Task: estimate the PW6B95-D3(BJ)//ωB97X-D3(BJ) result for the gas-phase protolysis AlH(CH3)2 + HI → Al(CH3)2I + H2.
Answer: reaction enthalpy ΔHr (298 K) -149.7 kJ/mol